{"compound": "Li₃Fe₅O₈", "space_group": "P1", "method": "r2SCAN meta-GGA", "magnetization M [μB/atom]": 0.19}
{"compound": "Fe₂Cr₂O₅F₃", "space_group": "Amm2", "method": "r2SCAN+U", "magnetization M [μB/atom]": 0.42}
{"compound": "beryllium polyphosphate", "space_group": "I4₁22", "method": "DFT (PBE)", "formation energy from the elements [eV/atom]": -2.19}
{"compound": "Rb2PbMgCl6", "space_group": "Fm-3m", "method": "HSE06 hybrid DFT", "calculated minimum direct energy gap [eV]": 5.13}
{"compound": "CdFeF₆", "space_group": "C2", "method": "r2SCAN+U", "maximum magnetic moment on an individual atom [μ_B]": 3.34, "μ_0M_s [T]": 0.44, "E(lowest non-FM order) − E(FM) [meV per magnetic atom]": 5}
{"compound": "MgNiN", "space_group": "P4/mmm", "method": "r2SCAN meta-GGA", "bulk modulus B [GPa]": 139}
{"compound": "lead(II) metasilicate", "space_group": "R3̄", "method": "r2SCAN meta-GGA", "magnetization M [μB/atom]": 0.00}
{"compound": "γ-caesium lead triiodide", "method": "r2SCAN meta-GGA", "ρ [g/cm³]": 5.14, "formation energy with respect to competing phases [meV atom⁻¹]": -20, "cohesive energy [eV/atom]": 2.66}
{"compound": "BaCa₄Mg₄In", "space_group": "P4/m", "method": "DFT (PBE)", "volume [Å3/atom]": 32.5}
{"compound": "KYBe₄N₄", "space_group": "I4/mcm", "method": "HSE06 hybrid DFT", "calculated minimum direct energy gap [eV]": 2.47}
{"compound": "LiBa₄B₃N₆", "space_group": "Im3̄m", "method": "r2SCAN meta-GGA", "ρ [g/cm³]": 4.61, "formation energy with respect to competing phases [meV atom⁻¹]": 14, "cohesive energy [eV/atom]": 5.25, "measured": "density = 4.564 g/cm³ (cubic, X-ray density)"}
{"compound": "CaMnIrO₆", "space_group": "P2₁", "method": "r2SCAN+rVV10", "volume [Å3/atom]": 11.1}